First-principles data

LaPb₃O [Cmcm] by r2SCAN -> net magnetization 0.00 μB/atom